Calculated properties

compound  symmetry  system  functional  average distance between the defect Si atom and 3 neighboring O atoms [Å]  N-Si bond distance at the defect site [Å]  total magnetic moment (spin contribution) [Bohr magnetons]
wurtzite ZnO  P63mc  N on O's site next to Si on Zn's site, charge +1, Cs symmetry  r2SCAN  1.689  1.690  0